We ran HSE06@PBE on a two-dimensional structure of Sb2S3 [C2/m, No. 12] (layer count 1) and found that its ionization energy is 6.51 eV.

When the (010) surface of GeSi5 [Imm2] (17.4 Å film, hydrogen-capped) is calculated with DFT (PBE), the CBM depth below vacuum is 3.73 eV.

We ran DFT (PBEsol) on a SiC2(11-20) slab [P-3m1, No. 164] (thickness t = 7.3 Å) and found that its average nearest-neighbor distance is 1.595 angstrom, its z_max − z_min of the slab's atomic positions is 5.952 angstrom and its shortest nearest-neighbor distance is 1.393 angstrom.

When I incorporated on the Te sublattice (ITe) (site 4 of 4) in Sc4GeTe7 [P-3m1, No. 164] (1-in-21 replacement) is calculated with HSE06 hybrid DFT, the calculated largest energy gap near the Fermi level is 0.851 eV and the calculated E_LUMO − E_HOMO is 0.000 eV.

We ran PBE+D3(BJ) on the neutral Y vacancy (VY) in YCI [C2/m, No. 12] (relative to the pure elements, supercell of 24 atoms) and found that its energy of formation is 4.32 eV.

We ran optB86b-vdW on the neutral Al vacancy (VAl) in Ga2AlN3 [Imm2, No. 44] (30-atom host supercell) and found that its total spin moment per cell is 3 μ_B and its highest spin magnetic moment among all atomic sites is 0.425 μ_B.

When Hf2ZrGeSi2N8 [C2, No. 5] is calculated with MACE-MPA-0 (machine-learned potential), the incompressibility is 159 GPa.

When 211 MAX phase V2AlC is calculated with SCAN, the near-Fermi-level density of states (DOS, window half-width ≈ 0.2 eV) is 0.534 states/eV per atom.

We ran DFT (PBE) on the neutral O vacancy (VO) (site 4 of 4) in MgZn2O3 [Pmm2, No. 25] (relative to the pure elements, supercell of 24 atoms) (remark: doubtful: it includes the strain energy of another functional's geometry) and found that its energy of formation is 4.44 eV.

When ZnGeN2 [R3m, No. 160] is calculated with PET-MAD-S 1.6 (machine-learned potential), the lowest Γ-point phonon frequency excluding acoustic modes (imaginary reported as negative) is 133.6 1/cm.

We ran DFT-LDA on the (11-20) surface of CdSnSb2 [R3m] (9.4 Å film) (remark: doubtful: the gap is so narrow that the bands may be crossed or inverted) and found that its calculated band gap is 0.09 eV.

When Au incorporated on the Zn sublattice (AuZn) (site 1 of 2) in MgCdZn2O4 [Pm, No. 6] (1-in-8 replacement) is calculated with DFT (PBE), the lattice parameter a is 5.320 angstrom, the lattice parameter b is 3.401 angstrom, the c is 6.014 angstrom, the doped-site bond distance d_avg, averaged over the 4 nearest neighbours is 2.335 angstrom and the per-atom volume change ΔV/V0 is 1.576 %.

We ran HSE06 hybrid DFT on HfTiO4 [P2/c] and found that its calculated band gap is 4.75 eV. As measured, HfTiO4 (orthorhombic, Pbcn) has an optical gap of 3.42 eV (film, annealed, indirect allowed transition, XPS Hf:Ti 0.38:0.62, optical absorption).

We ran DFT (PBE) on Cu3Ni3Se5S [P3m1, No. 156] (remark: doubtful: it includes the strain energy of another functional's geometry) and found that its ΔH_mix relative to CuNiS2 (P3m1) and CuNiSe2 (P3m1) is -0.495 meV atom⁻¹.

We ran DFT (PBE) on a wurtzite GaSb(10-10) slab [P63mc, No. 186] (thickness t = 15.2 Å) and found that its surface energy σ is 0.37 J m-2.

When WMo3S8 [Pmm2, No. 25] is calculated with rev-vdW-DF2, the lattice parameter a is 3.168 angstrom, the lattice parameter b is 12.34 angstrom and the c is 5.488 angstrom.

When CsTlSnCl6 [F-43m, No. 216] is calculated with HSEsol (remark: doubtful: it includes the strain energy of another functional's geometry), the ΔH_mix relative to Tl2SnCl6 (Fm-3m) and Cs2SnCl6 (Fm-3m) is 5.019 meV atom⁻¹.

We ran DFT-LDA on a two-dimensional structure of GeSe and found that its CBM depth below vacuum is 3.57 eV.

We ran PBE+D3(BJ) on a two-dimensional structure of NbSnS4 [P2/m, No. 10] (number of layers: 2) and found that its cleaving energy is 0.43 J m-2.

When the neutral Mg vacancy (VMg) in Mg3ZnO4 [Pm-3m, No. 221] (32-atom host supercell) is calculated with DFT (PBE) (remark: doubtful: the moment doesn't fit the electron count, so bands are partly filled on this k-mesh), the calculated largest energy gap near the Fermi level is 2.291 eV and the calculated E_LUMO − E_HOMO is 0.000 eV.

We ran DFT (PBE) on the (100) surface of Ga2AlAsSb2 [Imm2] (8.6 Å film) and found that its ionization energy is 4.70 eV.

We ran r2SCAN meta-GGA on a CrMoCN(11-20) slab [P3m1, No. 156] (thickness t = 5.6 Å) (remark: doubtful: it includes the strain energy of another functional's geometry) and found that its surface energy σ is 2.45 J m-2.

We ran DFT-LDA on Co2CuAu3In6 [P2/m, No. 10] and found that its near-Fermi-level density of states (DOS, window half-width ≈ 0.4 eV) is 0.558 states/eV per atom and its highest spin magnetic moment among all atomic sites is 0.000 μ_B.

We ran RPBE+D3 on a neutral S-on-Se antisite defect (SSe) (site 2 of 3) in Ga4Se3S [P3m1, No. 156] (in-plane strain: +2% biaxial, plane: (0001), cell size: 32 atoms, μi = μi(pure element)) (remark: doubtful: it includes the strain energy of another functional's geometry) and found that its energy of formation is -0.17 eV.

We ran TPSS on a SnSi(100) slab [Pmma, No. 51] (hydrogen-terminated film, 10.5 Å thick) and found that its CBM depth below vacuum is 3.62 eV.

When In2GaAlSb4 [I-42m, No. 121] is calculated with PET-MAD-S 1.6 (machine-learned potential), the elastic stiffness c44 is 30.73 GPa, the Poisson's ratio (Voigt–Reuss–Hill average) is 0.280, the empirically predicted hardness HV is 3.501 GPa, the polycrystalline longitudinal sound velocity is 3.795 km/s, the speed of sound (shear waves, polycrystal) is 2.097 km/s and the Debye temperature from elastic constants is 219.1 K.

We ran SevenNet-0 (machine-learned potential) on the neutral O vacancy (VO) (4-fold site) in Hf2ZrTiO8 [I-42m, No. 121] (relative to the pure elements, supercell of 24 atoms) and found that its energy of formation is 5.83 eV.

When Zn incorporated on the Al sublattice (ZnAl) (5-fold site) in andalusite (Al2SiO5) (1-in-8 replacement) is calculated with DFT (PBE), the lattice parameter a is 7.946 angstrom, the lattice parameter b is 8.003 angstrom, the c is 5.655 angstrom, the doped-site bond distance d_avg, averaged over the 5 nearest neighbours is 1.966 angstrom and the per-atom volume change ΔV/V0 is 1.909 %.

When the (100) surface of Cs2NF [Imm2] (7.4 Å film) is calculated with r2SCAN meta-GGA, the ionization energy is 4.28 eV.

We ran DFT (PBE) on a SnSi3(11-20) slab [R3m, No. 160] (hydrogen-terminated film, 12.2 Å thick) and found that its CBM depth below vacuum is 3.63 eV.

When a EuS(110) slab [Fm-3m, No. 225] (thickness t = 12.1 Å) is calculated with DFT (PBEsol), the work function Φ is 2.57 eV. In the lab, EuS (cubic, Fm-3m) shows a work function of 3.3 eV.

When SnPb2GeSe4 [P4/mmm, No. 123] is calculated with DFT-LDA, the cell volume per atom is 25.7 Å³ per atom.